First-principles data

Q: What does optB88-vdW//rev-vdW-DF2 give for the N₂H₄* + I* → NH₂NH* + HI* step on the (321) surface of Mo (remark: the same calculation in rev-vdW-DF2 missed its lab check)?
A: The activation barrier with respect to the separately adsorbed reactants is 1.75 eV.

Q: What does PBE0-D3(BJ) give for gaseous CH2CNH?
A: The C-H internuclear distance is 1.08 Å, the C-C distance is 1.30 Å, the C-N internuclear distance is 1.22 Å and the N-H internuclear distance is 1.02 Å.

Task: estimate the HSE06 ΔSCF result for an O atom (bonded to 2 Ga at 1.94 to 2.15 Å, 1 Zn at 1.98 Å and 1 In at 2.21 Å; 2.3 Å from the defect's centre; 4.7 Å into the amorphous InGa3Zn2O8 from the interface) at an O vacancy (charge +2; 4.1 Å into the amorphous InGa3Zn2O8 from the interface) in a stack of non-crystalline HfO₂ layer over a non-crystalline InGa₃Zn₂O₈ underlayer (remark: atoms' shifts narrowly missed their lab check; one small model of the interface; includes a wider rearrangement of the stack; atoms move off their sites).
Answer: O 1s binding energy shift with respect to the same atom without the defect 1.07 eV

Q: What does r²SCAN on HSE06 geometries give for Fe on Ga's site next to a vacancy of Ga in wurtzite GaN (space group P63mc) (charge -2, spin 3, about C1 symmetry, nucleus: Ga with 4 N at 1.90 to 1.96 Å, 3.17 Å from the atom with the most spin)?
A: The ⁶⁹Ga quadrupolar coupling constant CQ is -16.1 MHz and the integrated spin magnetization in the atom's Voronoi volume is 0.004 electrons.

Task: estimate the ωB97X-D3(BJ) result for the transition state of the gas-phase protolysis Rh(acac)3 + HI → Rh(acac)2I + Hacac (singlet path; Hacac: acetylacetone (enol), acac: acetylacetonate).
Answer: H···O separation in the nascent bond 1.01 Å and Mayer bond order of the forming H-O bond 0.79

Task: estimate the r²SCAN+rVV10//rev-vdW-DF2 result for adsorbed SiCl₂CH₃ on Ir(111) (remark: the same calculation in rev-vdW-DF2 missed its lab check).
Answer: E_form using CH₄, SiH₄, HCl and H₂ gases as references -3.68 eV

Q: What does binary-encounter-Bethe (BEB) theory on Hartree-Fock orbitals with an ωB97M-V threshold give for gaseous HfF2(NMe2)2 (name: bis(dimethylamido)difluorohafnium) (remark: not checked against measurements; Hartree-Fock's electronic state may differ from DFT's)?
A: The peak value of the total electron ionisation cross-section Q_ion is 20.0 Å² and the electron impact energy at maximum σ_ion is 86 eV.

Q: What does DFT (r2SCAN) give for interstitial C solute at the asymmetric 53° boundary with planes (12 -10 -2 3) and (-4 -6 10 13) in hcp Ru (site ranked 117 of 123 from the most stable by a learned potential, 0.77 solute atoms per nm²) (remark: not checked against measurements)?
A: The segregation energy vs. lowest-energy bulk site in Ru (E_seg < 0: bound) is 0.61 eV.

Task: estimate the ωB97M-V/C-PCM//B3LYP-D4 result for the aqueous cleavage of the In-O bond of [In(OH)3-OSi(OH)3]⁻ (a cluster model of a silicate of In) by HF with H3O⁺ (3 further explicit waters, etchant at 1 mol/L, its parts already together, a path on which the metal first binds the new group) (remark: this method missed its lab check; the metal has fewer neighbors than in many solids, so may react far more easily than its film; the metal may hold too few waters; ωB97M-V's barriers on metals are below measured ones; forms with a further bridge, which can be much lower, were left out).
Answer: overall free-energy barrier ΔG‡ (25 °C, largest climb from the reactants or any earlier minimum) 41.1 kJ mol⁻¹ and log10 of the per-bond transition state theory rate in s⁻¹ at 25 °C with 1 M preformed etchant complex 5.6

Task: estimate the transition-state theory on r²SCAN+rVV10 result for the reaction C4H12NOSi* + H2 → C4H13NOSi + H* at a full inhibitor layer of bis(dimethylamino)dimethylsilane (bound by SiMe2(NMe2)2 + H* → SiC4H12N* + C2H7N; 3.1 per nm²) on amorphous Ta2O5 with 4.7 OH per nm² (1.27 nm² cell, gas at 10 Pa) (remark: this method missed its lab check on layers' densities and losses; an unconfirmed saddle; one patch of a glass that a learned potential made; the slab has a lower form; with estimated vibrations).
Answer: Arrhenius activation energy of the surface reaction starting from the adsorbed state at 250 °C 1.72 eV, log₁₀ of the Arrhenius prefactor for the surface reaction starting from the adsorbed state, in s⁻¹, at 250 °C 10.3, log10 k_fwd (k_fwd in s⁻¹, adsorbed reactant) at 250 °C -6.2, decadic logarithm of the reverse reaction rate constant, k in s⁻¹, at 250 °C 11.8 and log10 of the reactive sticking probability at 250 °C -18.4

Q: What does DFT (LDA) give for an antiparallel bilayer of HfSe2 sliding from AbC AcB to AbC BaC stacking (under a vertical pressure of 4 GPa, sites lettered from the bottom, anions in capitals) (remark: not checked against measurements)?
A: The second-order 2D elastic constant C11 of a single sheet is 75.6 N/m and the second-order 2D elastic constant C12 of a single sheet is 14.1 N/m.

Q: What does RPBE on rescaled rev-vdW-DF2 geometries give for Cu-substituted ScSi(010) (Sc-terminated, one Sc → Cu, site depth 2.6 Å) (axes c < a < b) (remark: the same calculation in rev-vdW-DF2 missed its lab check on pure metals)?
A: The formation energy of substitutional Cu on the Sc site (referenced to the elemental solids) is 2.46 eV.

Q: What does a collision-limit estimate on r²SCAN-D4//PBE0-D3(BJ) give for the gas-phase reaction [ScBr3]2 → 2 ScBr3 (remark: not checked against measurements)?
A: The upper-limit estimate of log10(k∞ / s⁻¹) at T = 200 °C is -1.8, the upper-limit estimate of log10(k∞ / s⁻¹) at T = 300 °C is 1.9 and the upper-limit estimate of log10(k∞ / s⁻¹) at T = 400 °C is 4.4.

Q: What does ωB97M-V//ωB97X-D3(BJ) give for gaseous CoF(NH2) (name: amidofluorocobalt) (remark: not checked against measurements; a ground state's spin is unsure)?
A: The adiabatic ionization energy is 9.27 eV.

Task: estimate the ωB97M-V//ωB97X-D3(BJ) result for gaseous MoO2Cl(OMe) (name: chloro(methoxo)dioxomolybdenum).
Answer: Mo 4d weight in the excess-electron MO of the relaxed anion 63 %, O 2p weight in the excess-electron MO of the relaxed anion 20 %, Cl 3p weight in the excess-electron MO of the relaxed anion 8 %, portion of the geometry-optimised anion's extra-electron orbital falling outside the shells occupied in the free atoms 6 % and rms radius of the added electron's orbital at the anion equilibrium geometry 1.6 Å

Task: estimate the harmonic transition-state theory on RPBE//rev-vdW-DF2 result for the elementary step Al(N(CH₃)₂)3F* → Al(N(CH₃)₂)2F* + N(CH₃)₂* over the Al-terminated (110) surface of Al₃Ti.
Answer: decadic logarithm of the forward rate coefficient in s⁻¹ at 200 °C 9.6, decadic logarithm of the forward rate coefficient in s⁻¹ at 300 °C 10.2, decadic logarithm of the forward rate coefficient in s⁻¹ at 400 °C 10.7 and log10(k_rev/s⁻¹) at 300 °C, per site at unit coverages -0.2

Q: What does r²SCAN+rVV10 give for the CH₂F₂ adsorption complex on OH-covered amorphous Al₂O₃, with 7.2 OH groups/nm² (coverage 0.90 per nm², intact) (remark: not checked against measurements; one small patch, and a learned potential made the glass; the surface is metastable, as it has a lower form)?
A: The adsorbate binding energy Eb (more negative = stronger binding) is -0.60 eV.

Task: estimate the r²SCAN+rVV10 result for yttrium and gadolinium co-doped monoclinic Hf₀.₅Zr₀.₅O₂ (P21/c) on 3.12% and 3.12% of cation sites respectively, with 1.56% of O sites vacant for charge compensation (stress-free, one quasi-random Hf15Zr15YGdO63 cell).
Answer: density 7.818 g/cc and effective polar phonon frequency 344 cm⁻¹

Q: What does hybrid DFT (HSE06) give for interstitial Ti in diamond cubic Si (space group Fd-3m) (charge +1, spin 3/2, about Td symmetry, nucleus: Ti with 10 Si at 2.47 to 2.77 Å, part of the defect and with the most spin) (remark: transition-metal guests' couplings missed their lab check; much of the isotropic part may be the PAW potential's error; the orbital term is left out, and may be large)?
A: The ⁴⁷Ti Fermi contact term a_iso is 14.1 MHz.

Q: What does r²SCAN+rVV10 give for m-phase ZrO₂ (P21/c) with a silicon content of 6.25% of all cations (clamped to the polar phase's (001) plane at -3% biaxial strain, in its own lowest orientation, one quasi-random Zr30Si2O64 cell)?
A: The average effective coordination number of Si is 4.9, the average first-shell bond length of Si is 1.768 Å, the average effective coordination number of Zr is 6.3, the average first-shell bond length of Zr is 2.109 Å, the average effective coordination number of O is 3.1 and the average first-shell bond length of O is 2.071 Å.

Q: What does DFT (r2SCAN) give for a Hᵢ center in cubic calcium fluoride (charge -1, atom: Ca with 8 F at 2.25 to 2.37 Å, 4.7 Å from the defect)?
A: The ground-state Bader charge of Ca is 1.68 e.

Q: What does harmonic transition-state theory on RPBE//rev-vdW-DF2 give for the reaction SiBr3N(CH3)2* → SiBr2N(CH3)2* + Br* on Si-terminated NbSi2(10-12)?
A: The log10(k_rev/s⁻¹) at 300 °C, per site at unit coverages is -2.6 and the reactive sticking coefficient at 300 °C (log10) is -14.3.

Q: What does ωB97M-V//r²SCAN+rVV10 give for the reaction aniline → NHPh* + H* (by N-H scission, opening one of the surface's Si-O bonds) on amorphous SiO₂ surface with 4.1 F atoms per nm² (1.45 nm² cell) (remark: r2SCAN+rVV10 missed its lab check on barriers; one patch of a glass that a learned potential made; the slab has a lower form)?
A: The Ea from the adsorbed state is 1.43 eV and the transition-state energy relative to the separated reactants is 0.66 eV.

Task: estimate the r²SCAN on r²SCAN+rVV10 geometries result for a surface Ru atom (bonded to 6 Al and 4 Ru, and to N of the adsorbate; 0.1 Å above the adsorbate-free surface's top heavy atom; one of 2 alike) beside intact adsorbed benzotriazole on bare RuAl(110) (coverage 1.00 per nm²).
Answer: Bader charge on Ru in the ground state -1.39 e and final-state partial charge on Ru from Bader analysis, including the charge of the core hole -1.29 e

Q: What does DFT (r2SCAN) give for W substituting for Al at the (110) antiphase boundary in rhodium aluminide (space group No. 221) (with a shift of 1/2[1-11], after sliding sideways from the ideal structure) (remark: not checked against measurements)?
A: The segregation energy at the site closest to the fault plane (negative = bound) is -1.393 eV.

Task: estimate the HISS + transition-state theory with a kT/h prefactor result for an O vacancy near the interface of amorphous Al2O3 on amorphous In3GaZn2O8 (2.1 Å into the amorphous Al2O3 from interface 2, total charge +1, reaction: H in the O vacancy → the vacancy + H on a nearby anion) (remark: one path at one site in one model; not checked against measurements).
Answer: log10 of the ZPE-corrected forward rate constant in s⁻¹ at 125 °C -26.6 and log10 of the ZPE-corrected forward rate constant in s⁻¹ at 400 °C -10.3

Q: What does optB88-vdW//rev-vdW-DF2 give for the reaction Ni(iPr-amd)2* → Ni(iPr-amd)* + iPr-amd* on Ni/Si-terminated NiSi(111) (iPr-amd: N,N'-diisopropylacetamidinate) (remark: this method puts whole depositions too far uphill)?
A: The ΔE of reaction with adsorbates at infinite separation is -2.53 eV.

Q: What does optB88-vdW//rev-vdW-DF2 give for the reaction Co(acac)3* + H* → Co(acac)2* + Hacac* on Al/Co-terminated CoAl(110) (Hacac: acetylacetone (enol), acac: acetylacetonate) (remark: the same calculation in rev-vdW-DF2 missed its lab check; a lower minimum lies just before the saddle; DFT didn't follow the whole path)?
A: The activation barrier with respect to the separately adsorbed reactants is 1.60 eV.

Q: What does hybrid DFT (HSE06) give for interstitial H in amorphous Ga-Zn-O with an Ga/Zn atomic ratio of 2/1 (mean over 13 sites with 1 Ga + 1 Zn around the site, Fermi level at the conduction band minimum, against ½H2) (remark: a learned potential made the glass; not checked against measurements)?
A: The formation energy E_form at net charge -1, using only hydride-type structures at net charge -1 is 0.59 eV.

Q: What does scalar-relativistic r²SCAN give for an isolated neutral S–Kr atom pair (lowest electronic state found, relative to the separate atoms) (remark: not checked against measurements)?
A: The interaction potential at an internuclear distance of 3 Å is 0.071 eV and the interaction potential at an internuclear distance of 3.25 Å is 0.007 eV.

Q: What does r²SCAN+rVV10 give for Gd+Nb co-substituted HfO₂ with the tetragonal P42/nmc structure (cation-site fractions: 12.5% Gd, 12.5% Nb) (stress-free, one quasi-random Hf24Gd4Nb4O64 cell)?
A: The mean net Bader charge of Gd is 2.23 e, the mean net Bader charge of Hf is 2.74 e, the mean net Bader charge of Nb is 2.84 e and the mean net Bader charge of O is -1.34 e.

Q: What does PBE0-D3(BJ)//ωB97X-D3(BJ) give for gaseous W(CO)(N2)⁺ (sextet, cation of: carbonyl(dinitrogen)tungsten)?
A: The electronic energy of the quartet relative to the sextet is 0.36 eV.